Computed values

crystal; system; functional; remark; energy relative to the polar Pca21 phase [meV per formula unit]
non-polar orthorhombic (Pbcn) Hf0.5Zr0.5O2 with Ga on 12.5% of the cation sites and Ta on 12.5% of the cation sites; stress-free, one quasi-random Hf12Zr12Ga4Ta4O64 cell; r2SCAN; not checked against measurements; -12.9
t-phase (P42/nmc) ZrO2 with Ge dopants on 3.12% of cation sites and non-charge-compensating vacancies on 1.56% of O sites; fully relaxed, single Zr31GeO63 SQS; HSE06 on r²SCAN+rVV10 geometries; the same calculation in r2SCAN+rVV10 missed its lab check; 13.9
antipolar Pbca phase of Hf0.5Zr0.5O2 with 6.25% Sn substitution on the cation sublattice; fully relaxed, single Hf15Zr15Sn2O64 SQS; LDA; not checked against measurements; -15.0
Mo-doped t-HfO2 (P42/nmc) with 12.5% of cation sites substituted and 6.25% of cation sites vacant for charge compensation; fully relaxed, single Hf26Mo4O64 SQS; r2SCAN; "the same calculation in r2SCAN+rVV10 missed its lab check; the tetragonal cell is distorted, and is tetragonal only on average"; 0.2
Sc/Ta co-doped tetragonal ZrO2 (P42/nmc) with 3.12% Sc and 3.12% Ta on the cation sites; fully relaxed, single Zr30ScTaO64 SQS; r²SCAN+rVV10; this method missed its lab check; 29.5
P21/c ZrO2 with 6.25% of the cations replaced by Lu, charge-balanced by O vacancies at 1.56% site concentration; fully relaxed, single Zr30Lu2O63 SQS; r2SCAN; not checked against measurements; -45.3
monoclinic (P21/c) ZrO2 with Y on 6.25% and Ce on 3.12% of cation sites and compensating vacancies on 1.56% of O sites; fully relaxed, single Zr29Y2CeO63 SQS; PBEsol; not checked against measurements; -31.9
t-phase (P42/nmc) ZrO2 with Si dopants on 6.25% of cation sites and non-charge-compensating vacancies on 1.56% of O sites; fully relaxed, single Zr30Si2O63 SQS; LDA; the same calculation in r2SCAN+rVV10 missed its lab check; -46.8
antipolar Pbca phase of ZrO2 with 25% Ti substitution on the cation sublattice; fully relaxed, single Zr24Ti8O64 SQS; PBEsol; not checked against measurements; -2.2
tetragonal (P42/nmc) Hf0.5Zr0.5O2 with Sn on 6.25% of the cation sites and uncompensated vacancies on 1.56% of the O sites; stress-free, one quasi-random Hf15Zr15Sn2O63 cell; HSE06 on r²SCAN+rVV10 geometries; the same calculation in r2SCAN+rVV10 missed its lab check; 35.6
tetragonal (P42/nmc) Hf0.5Zr0.5O2 co-doped with Gd on 12.5% and Ti on 6.25% of the cation sites, with compensating vacancies on 3.12% of the O sites; fully relaxed, single Hf13Zr13Gd4Ti2O62 SQS; r2SCAN; "the same calculation in r2SCAN+rVV10 missed its lab check; the polar phase is strongly distorted; the tetragonal cell is distorted, and is tetragonal only on average"; -20.5
antipolar orthorhombic (Pbca) Hf0.5Zr0.5O2 co-doped with 12.5 cat.% Gd and 12.5 cat.% Nb; fully relaxed, single Hf12Zr12Gd4Nb4O64 SQS; PBEsol; not checked against measurements; -9.0
antipolar orthorhombic (Pbca) ZrO2 co-doped with 12.5 cat.% In and 12.5 cat.% Nb; fully relaxed, single Zr24In4Nb4O64 SQS; r²SCAN+rVV10; not checked against measurements; -11.8
HfO2 in the orthorhombic Pbcn structure with 9.38% Ti substitution on the cation sublattice; fully relaxed, single Hf29Ti3O64 SQS; PBEsol; not checked against measurements; 34.1
calcium-doped tetragonal ZrO2 (space group P42/nmc) with Ca on 3.12% of its cation sites and compensating vacancies on 1.56% of its O sites; fully relaxed, single Zr31CaO63 SQS; PBEsol; the same calculation in r2SCAN+rVV10 missed its lab check; 13.6
non-polar orthorhombic (Pbcn) HfO2 with Al on 18.8% of the cation sites and compensating vacancies on 4.69% of the O sites; stress-free, one quasi-random Hf26Al6O61 cell; PBEsol; "not checked against measurements; the polar phase is strongly distorted"; 0.6
Gd/Ta co-doped tetragonal HfO2 (P42/nmc) with 3.12% Gd and 3.12% Ta on the cation sites; fully relaxed, single Hf30GdTaO64 SQS; HSE06 on r²SCAN+rVV10 geometries; the same calculation in r2SCAN+rVV10 missed its lab check; 66.8
Y/Nb co-doped tetragonal ZrO2 (P42/nmc) with 3.12% Y and 3.12% Nb on the cation sites; fully relaxed, single Zr30YNbO64 SQS; r²SCAN+rVV10; this method missed its lab check; 20.0
monoclinic (P21/c) ZrO2 with La on 6.25% of the cation sites, compensating vacancies on 1.56% of the O sites and uncompensated vacancies on 1.56% of the O sites; stress-free, one quasi-random Zr30La2O62 cell; LDA; not checked against measurements; -11.5
antipolar orthorhombic (Pbca) HfO2 doped with 18.8 cat.% La, charge-compensated by oxygen vacancies on 4.69% of the O sites; fully relaxed, single Hf26La6O61 SQS; PBEsol; "not checked against measurements; the polar phase is strongly distorted; the antipolar phase is strongly distorted"; -22.6
antipolar orthorhombic (Pbca) ZrO2 with Si on 12.5% of the cation sites, with the dopants filling adjacent cation planes in turn, normal to the polar phase's a axis; fully relaxed Zr28Si4O64 supercell; r2SCAN; not checked against measurements; 49.3
(Sc, F)-codoped Pbcn HfO2 with 12.5% of the cations replaced by Sc and 6.25% of the anions by F; fully relaxed, single Hf28Sc4O60F4 SQS; PBEsol; not checked against measurements; 65.8
antipolar orthorhombic (Pbca) Hf0.5Zr0.5O2 doped with 18.8 cat.% Y, charge-compensated by oxygen vacancies on 4.69% of the O sites; fully relaxed, single Hf13Zr13Y6O61 SQS; LDA; "not checked against measurements; the polar phase is strongly distorted; a more distorted form of the stress-free polar phase is lower; the antipolar phase is strongly distorted; a more distorted form of the stress-free antipolar phase is lower"; -23.5
P21/c HfO2 with 9.38% of the cations replaced by Be, charge-balanced by O vacancies at 4.69% site concentration; fully relaxed, single Hf29Be3O61 SQS; r²SCAN+rVV10; "not checked against measurements; the polar phase is strongly distorted; a more distorted form of the stress-free polar phase is lower"; -55.8